{"formula": "H-decorated O vacancy near the Al2O3 interface on the As-terminated In0.5Ga0.5As(001) surface", "case": "interface 1 (upper In0.5Ga0.5As(001), As-terminated, against Al2O3) + 2.8 Å into a-Al2O3", "xc": "DFT (r2SCAN)", "remark": "one site in one model; not checked against measurements", "binding energy of H relative to an interstitial H 5.0 Å into the amorphous Al2O3, E_F at the valence-band maximum of In0.5Ga0.5As (positive = bound) [eV]": 0.73, "H passivation (binding) energy vs. interstitial H at 5.0 Å depth in amorphous Al2O3, E_F − E_V = E_g/2 in In0.5Ga0.5As, positive if bound [eV]": 0.53, "E_b (>0 bound) vs. interstitial H at 5.0 Å in a-Al2O3, E_F = E_CBM(In0.5Ga0.5As) [eV]": 0.34}